Simulation summary

TaW2SnS8 (P3m1), neutral Ta-on-W antisite (site 2 of 2), 36-atom cell, from the pure elements; rVV10; formation energy -1.06 eV
Bi₂RuSc₆ (P6̄2m, #189), neutral vacancy on the Bi sublattice, 27-atom simulation cell, with respect to the elemental phases; r2SCAN; formation energy 3.41 eV
ZrYP₂ (R3̄m, #166), neutral native Zr interstitial, 28-atom simulation cell, with respect to the elemental phases; MACE-MPA-0 (machine-learned potential); formation energy 4.75 eV
La2GeBr2 (P-3m1), neutral Br interstitial, 35-atom cell, from the pure elements; LDA (remark: doubtful: it includes the strain energy of another functional's geometry); formation energy -1.23 eV
YCs₃F₆ (P1̄, #2), neutral Kr in an interstitial position, 30-atom simulation cell, with respect to the elemental phases; SevenNet-0 (machine-learned potential); formation energy 2.41 eV
Cu₄PtMg (F4̄3m, #216), neutral vacancy on the Cu sublattice, 24-atom simulation cell, with respect to the elemental phases; PBEsol; formation energy 0.87 eV
ordered PbS₀.₅Se₀.₃₇₅Te₀.₁₂₅ (P1̄, #2), neutral Te on the Pb site (site 1 of 4), 32-atom simulation cell, with respect to the elemental phases; PET-OMat-S (machine-learned potential); formation energy 1.89 eV
ordered Cd₀.₇₅Zn₀.₂₅S₀.₇₅Te₀.₂₅ (P3m1, #156), neutral Te on the S site (next to 4 Cd), 32-atom simulation cell, with respect to the elemental phases; r²SCAN+rVV10+SOC (remark: doubtful: it includes the strain energy of another functional's geometry); formation energy 0.85 eV
IrCoSi₄ (P4/mmm, #123), neutral native Co interstitial, 24-atom simulation cell, with respect to the elemental phases; PET-OMat-S (machine-learned potential); formation energy -0.61 eV
Y₂SSeH₂ (P3̄m1, #164), neutral S on the Se site, 54-atom simulation cell, with respect to the elemental phases; r2SCAN; formation energy -0.37 eV
ordered Sc₀.₄Ga₀.₂Al₀.₄N (Imm2, #44), neutral vacancy on the Al sublattice (site 2 of 2), 50-atom simulation cell, with respect to the elemental phases; HSE06 (remark: doubtful: it includes the strain energy of another functional's geometry); formation energy 9.16 eV
PdKRb₂F₆ (I4/m, #87), neutral K on the Rb site, 30-atom simulation cell, with respect to the elemental phases; PBEsol; formation energy 0.08 eV
CdCu₄Yb (F4̄3m, #216), neutral Yb on the Cd site, 24-atom simulation cell, with respect to the elemental phases; SevenNet-l3i5 (machine-learned potential); formation energy -0.17 eV
Nb2WSe2Te4 (P3m1), neutral W-on-Te antisite (site 3 of 4), 36-atom cell, from the pure elements; r²SCAN+rVV10; formation energy 3.54 eV
MnMoV₂ (P4/mmm, #123), neutral vacancy on the Mo sublattice, 32-atom simulation cell, with respect to the elemental phases; HSE06 (remark: doubtful: it includes the strain energy of another functional's geometry); formation energy 3.27 eV
SnPb₃SSe₃ (P1, #1), neutral S on the Pb site (site 2 of 3), 32-atom simulation cell, with respect to the elemental phases; HSE06; formation energy 2.21 eV